{"formula": "trigonal RbHgBiBr6", "sg": "P312", "xc": "PBEsol", "elastic modulus C33 [GPa]": 8.64, "elastic modulus C44 [GPa]": 4.31, "Poisson's ratio from the Hill-averaged bulk and shear moduli": 0.348, "polycrystalline longitudinal sound velocity [km s⁻¹]": 1.826, "transverse elastic wave velocity in the polycrystal [km s⁻¹]": 0.883, "Debye temperature from elastic constants [K]": 87.63}
{"formula": "tetragonal CaCu2P2", "sg": "P4/nmm", "xc": "MACE-MPA-0 (machine-learned potential)", "volume per atom [Å³ per atom]": 16.1}
{"formula": "In6P5Sb", "sg": "P3m1", "case": "neutral In vacancy (site 4 of 6), 36-atom cell", "xc": "SCAN+rVV10", "remark": "doubtful: the moment doesn't fit the electron count, so bands are partly filled on this k-mesh", "total magnetization of the cell [Bohr magnetons]": 2.114, "maximum local spin moment [Bohr magnetons]": 0.302}
{"formula": "rhombohedral BaTiO3", "sg": "R3m", "case": "Na substituting for Ba, 1 in 9", "xc": "r2SCAN", "remark": "doubtful", "total magnetization of the cell [Bohr magnetons]": 1}
{"formula": "tetragonal Ti4O5", "sg": "I4/m", "case": "Ti-site Cd (Cd_Ti), 1 out of 16", "xc": "MGGAC", "DOS near EF (about ±0.4 eV) [states/eV per atom]": 0.381}
{"formula": "triclinic In2Al2PSb3", "sg": "P1", "case": "Sb-site Te (Te_Sb) (site 1 of 3), 1 out of 12", "xc": "r2SCAN", "substitution energy [eV]": 0.39}
{"formula": "CsPtF6", "case": "(11-20)-oriented film, ca. 8 Å thick, in the ordered crystal's own setting, outermost F sites occupied by Br", "xc": "PBEsol", "DOS near EF (about ±0.2 eV) [states/eV per atom]": 0.695}
{"formula": "tetragonal Nb3Ru4Al", "sg": "P4/mmm", "case": "(110) surface, t_film = 8.7 Å", "xc": "HSE06", "remark": "doubtful", "DOS near EF (about ±0.2 eV) [states/eV per atom]": 0.357}
{"formula": "CsHg2GaTe4", "sg": "I222", "case": "(001) surface, 18.9 Å film", "xc": "HSE06", "electron affinity [eV]": 3.62}
{"formula": "orthorhombic Si8C7Ge", "sg": "Pmm2", "case": "neutral Si monovacancy (V_Si) (site 4 of 6), 32-atom simulation cell", "xc": "AM05", "DOS near EF (about ±0.4 eV) [states/eV per atom]": 0.154}
{"formula": "orthorhombic Mg5Sc3", "sg": "Cmmm", "case": "Sc-site Mn (Mn_Sc) (14-fold site), 1 out of 12", "xc": "HSE03", "DOS near EF (about ±0.4 eV) [states/eV per atom]": 0.668, "spin polarization near the Fermi level [%]": 0.33, "maximum local spin moment [Bohr magnetons]": 4.626}
{"formula": "SnGeS2Se2", "sg": "P3m1", "case": "P substituting for Se (next to 3 Ge), 1 in 8", "xc": "LC-ωPBE", "remark": "doubtful", "theoretical maximum gap around the Fermi energy [eV]": 4.930, "theoretical ε(lowest unoccupied) − ε(highest occupied) [eV]": 4.930}
{"formula": "tetragonal Ir8Cu", "sg": "I4/mmm", "xc": "PET-OMAD-S (machine-learned potential)", "lowest zone-centre optic mode frequency (negative when imaginary) [cm^-1]": 117.1}
{"formula": "Zr3Se4Te2", "case": "nanosheet", "xc": "HISS", "remark": "doubtful", "ionization energy [eV]": 5.75}
{"formula": "hexagonal Ti3AsSe3", "sg": "P63/m", "case": "(0001) surface, t_film = 8.8 Å", "xc": "LDA", "DOS near EF (about ±0.2 eV) [states/eV per atom]": 1.101}
{"formula": "trigonal Co4NiCu", "sg": "P3m1", "case": "(11-20) surface, t_film = 6.1 Å", "xc": "PBEsol", "DOS near EF (about ±0.2 eV) [states/eV per atom]": 1.113, "spin polarization near the Fermi level [%]": -76.38, "maximum local spin moment [Bohr magnetons]": 1.925}
{"formula": "monoclinic ZrTi2Pd3GeSi2", "sg": "Cm", "xc": "optPBE-vdW", "remark": "doubtful: it includes the strain energy of another functional's geometry", "formation energy from the elements [eV/atom]": -0.63}
{"formula": "orthorhombic Ti2VSi2Ge", "sg": "Cmmm", "case": "neutral vanadium antisite on the Ge site, 36-atom simulation cell", "xc": "LDA", "DOS near EF (about ±0.4 eV) [states/eV per atom]": 0.782}
{"formula": "Hf4NbZn5", "sg": "P4/mmm", "case": "(101) surface, 9.8 Å film", "xc": "r2SCAN", "workfunction [eV]": 4.03}
{"formula": "monoclinic FrAsSe3", "sg": "P21", "case": "(100) surface, t_film = 4.9 Å", "xc": "HSE06", "electron affinity [eV]": 3.48}
{"formula": "MgYAuAg", "case": "(110)-oriented film, approx. thickness 7 Å, Hg instead of the outermost Ag", "xc": "PBEsol", "DOS near EF (about ±0.2 eV) [states/eV per atom]": 0.771}
{"formula": "trigonal La2Pt3NiIn2", "sg": "P3m1", "case": "(11-20) surface, t_film = 11.4 Å", "xc": "BEEF-vdW", "workfunction [eV]": 3.63}
{"formula": "monoclinic Ga2SeS", "sg": "Pm", "xc": "TASK", "remark": "doubtful", "conduction-band effective mass [m_0]": 0.45}
{"formula": "tetragonal Hf2CrSi2", "sg": "P4/mbm", "xc": "LDA", "DOS near EF (about ±0.2 eV) [states/eV per atom]": 0.505}